Computed values

r²SCAN+rVV10 predicts that MgZr₃N in Pmmm has a density of states within about 0.2 eV of the Fermi level of 0.499 states/eV per atom.
optPBE-vdW gives Ba2Cu3O5 in Cmmm a density of states within about 0.2 eV of the Fermi level of 0.351 states/eV per atom.
DFT-PBEsol predicts that CoPdNi₄ in P3m1 has a density of states within about 0.2 eV of the Fermi level of 1.399 states/eV per atom, a spin polarisation near the Fermi level of -74.37 %, a shear modulus (Hill average) of 100.4 GPa, a Young's modulus (Hill average) of 261.9 GPa, an elastic constant C11 of 388.6 GPa and an elastic constant C12 of 155.9 GPa.
HSE12s gives Zn₆InSn in P-6m2 (remark: doubtful) a density of states within about 0.2 eV of the Fermi level of 0.282 states/eV per atom.
DFT-PBEsol gives TaMoSi₂ in Pmm2 a density of states within about 0.2 eV of the Fermi level of 0.548 states/eV per atom, a mean Fermi velocity of 4.770 10⁵ m/s, a shear modulus (Hill average) of 49.99 GPa, a Young's modulus (Hill average) of 138.5 GPa, a Drude plasma energy (mean over directions) of 5.178 eV and a resistivity times mean free path, ρλ (mean over directions) of 10.26 10⁻¹⁶ Ω m².
rev-vdW-DF2 gives ScAgSn in F-43m a density of states within about 0.2 eV of the Fermi level of 0.151 states/eV per atom and a mean Fermi velocity of 3.505 10⁵ m/s.
MS0 gives Nb₃MoRu₂ in Cmmm a density of states within about 0.2 eV of the Fermi level of 0.674 states/eV per atom.
DFT-PBEsol predicts that Fe₄Pt₅ in I4/mmm has a density of states within about 0.2 eV of the Fermi level of 1.042 states/eV per atom, a spin polarisation near the Fermi level of -51.84 % and a largest spin moment on one atom of 2.895 μB.
r²SCAN-L predicts that ZrRuPdGa in F-43m (on the lattice of ZrRuCoGa) has a density of states within about 0.2 eV of the Fermi level of 0.651 states/eV per atom and a mean Fermi velocity of 3.919 10⁵ m/s.
DFT-PBEsol gives CaRuSn in P4/nmm a density of states within about 0.2 eV of the Fermi level of 0.407 states/eV per atom, a shear modulus (Hill average) of 30.23 GPa, a Young's modulus (Hill average) of 77.56 GPa, an elastic constant C11 of 116.9 GPa, an elastic constant C12 of 42.32 GPa and an elastic constant C13 of 34.11 GPa.
optB88-vdW predicts that Hf₃Se₄Te₂ in P-3m1 has a density of states within about 0.2 eV of the Fermi level of 0.202 states/eV per atom.
DFT-r2SCAN predicts that Co₆N in P-31m has a density of states within about 0.2 eV of the Fermi level of 0.795 states/eV per atom, a spin polarisation near the Fermi level of -59.28 % and a largest spin moment on one atom of 1.965 μB.
r²SCAN+rVV10 predicts that Hf₂CuNi in Amm2 has a density of states within about 0.2 eV of the Fermi level of 0.886 states/eV per atom and a mean Fermi velocity of 2.393 10⁵ m/s.
AM05 gives LuPd₄In in F-43m a density of states within about 0.2 eV of the Fermi level of 0.552 states/eV per atom.
HSE12 gives Sn₂S in P6₃/mmc a density of states within about 0.2 eV of the Fermi level of 0.264 states/eV per atom.
r²SCAN-L gives V₆MoRh in Cmmm a density of states within about 0.2 eV of the Fermi level of 0.917 states/eV per atom.